First-principles data

adsorbate-free Rh (111) facet, Br atom (bonded to Ti, and to 3 Rh of the surface) of intact adsorbed TiBr4, coverage = 1.01/nm2; r2SCAN on r2SCAN+rVV10 geometries (remark: partly dissociated, with a bond stretched by over 18%); ground-state Bader charge of Br -0.41 e; Bader charge of Br with the core hole (hole charge included) 0.01 e; increase in the adsorbate's Bader electron population with the core hole (an overestimate of the charge transfer) 0.69
niobium diboride (space group P6/mmm, hexagonal), O trapped at a vacancy of Nb, O coordinated by 2 B; RPBE on rescaled r2SCAN geometries (remark: not checked against measurements; the real crystal is probably full of vacancies, unlike this ideal one); Eb of interstitial O to the vacancy (no ZPE, Eb > 0 for attraction) 1.34 eV; O–vacancy binding energy (relative to interstitial O, positive for attraction, with r2SCAN ZPE correction) 1.35 eV
formation of adsorbed HI from TiI* and H*, leaving Ti*, on Si/Ti-terminated Ti5Si3(0001); optB88-vdW//rev-vdW-DF2 (remark: this method puts whole depositions too far uphill; the program warned about an electronic state); ΔE_rxn (species adsorbed separately) 3.09 eV
reaction AlH2(N(CH3)2)* → AlH2* + N(CH3)2* on Al/Cu-terminated θ-CuAl2(101); harmonic transition-state theory on optB88-vdW//rev-vdW-DF2 (remark: the same calculation in rev-vdW-DF2 missed its lab check on barriers); lg(k_fwd/s⁻¹) at 200 °C 6.2; lg(k_fwd/s⁻¹) at 300 °C 7.5; lg(k_fwd/s⁻¹) at 400 °C 8.4; log10 of the reverse rate coefficient in s⁻¹ per surface site at 300 °C, for unit coverages of the reacting species 10.3; log10 of the reactive sticking coefficient at 300 °C 0.0